diindium pentatelluride(I) [#9] was studied in r2SCAN+rVV10, where its mass density equals 5.87 g/cm³, its energy relative to competing phases equals -6 meV per atom and its cohesion energy equals 2.85 eV/atom.
Within r2SCAN, Sr4PbO5 (strontium lead oxide) [#79] is found to have a mass density of 6.11 g/cm³, an energy relative to competing phases of 11 meV per atom and a cohesion energy of 5.03 eV/atom.
Mg2TiNi2 intermetallic [#164] was studied in r2SCAN, where its mass density equals 4.42 g/cm³, its energy relative to competing phases equals 151 meV per atom, its cohesion energy equals 3.61 eV/atom and its N(E_F) equals 0.79 per eV per atom.
Within r2SCAN, Mg3Pd5Cu intermetallic [#107] is found to have a mass density of 8.26 g/cm³, an energy relative to competing phases of 31 meV per atom, a cohesion energy of 3.82 eV/atom and a N(E_F) of 0.26 per eV per atom.
Within r2SCAN, Mg2InB2 (magnesium indium boride) [#194] is found to have a mass density of 4.25 g/cm³, a cohesion energy of 3.78 eV/atom and a N(E_F) of 0.204 per eV per atom.
chromium orthovanadate (CrVO4) [#74] was studied in r2SCAN+U, where its mass density equals 4.57 g/cm³ and its energy relative to competing phases equals 41 meV per atom.
TaNb2O6 (tantalum niobium oxide) [#136] was studied in r2SCAN, where its mass density equals 7.19 g/cm³, its energy relative to competing phases equals 37 meV per atom, its cohesion energy equals 7.02 eV/atom and its N(E_F) equals 0.24 per eV per atom.
As measured, BeSiN2 (wurtzite, P63mc) has a density of 3.24 g/cm³ (calculated from lattice parameters, X-ray). chalcopyrite beryllium silicon nitride was studied in r2SCAN, where its mass density equals 3.25 g/cm³, its energy relative to competing phases equals -141 meV per atom and its cohesion energy equals 5.91 eV/atom.
Within r2SCAN, Pd3TiO8 (palladium titanium oxide) [#6] is found to have a mass density of 5.91 g/cm³, an energy relative to competing phases of 31 meV per atom and a cohesion energy of 4.45 eV/atom.
MnCoNiSi (manganese cobalt nickel silicide) [#216] was studied in r2SCAN, where its mass density equals 7.30 g/cm³, its energy relative to competing phases equals 43 meV per atom, its cohesion energy equals 4.78 eV/atom and its N(E_F) equals 0.34 per eV per atom.
Ba2Al intermetallic [#12] was studied in vdW-DF3-opt2, where its mass density equals 3.70 g/cm³, its energy relative to competing phases equals 71 meV per atom and its N(E_F) equals 1.63 per eV per atom.
Sr2CdSb2 (strontium cadmium antimonide) [#36] was studied in r2SCAN+rVV10, where its mass density equals 5.28 g/cm³, its energy relative to competing phases equals -22 meV per atom and its cohesion energy equals 3.19 eV/atom.